V4Si2CN (space group P-3m1)
functional: r2SCAN+D3(BJ)-ATM
heat of formation: -0.74 eV/atom

mercuric chloride (space group Fm-3m)
functional: rev-vdW-DF2
heat of formation: -0.49 eV/atom
expt.: HgCl2 (Pnma): formation enthalpy = -230.1 kJ/mol (298.15 K)